Q: What does r2SCAN give for K2La2MnO5 in R3m?
A: The calculated band gap is 1.32 eV.

Q: What does HSE06 give for orthorhombic Tl3NbO4 in #44?
A: The calculated band gap is 3.16 eV.

Task: estimate the HSE06 result for orthorhombic Sr2ZnSb2 in #51.
Answer: calculated band gap 0.00 eV

Q: What does PBE give for Eu2SnS4 in Ama2?
A: The calculated band gap is 0.11 eV.